DFT results

W2GeSi3 (space group Cm) by DFT-r2SCAN => unit cell dimension a 8.533 angstrom, unit-cell edge length b 3.241 angstrom, c lattice constant 6.487 angstrom, density 10.50 g/cm3, average nearest-neighbour interatomic distance 2.599 angstrom, conventional-cell β 112.3 deg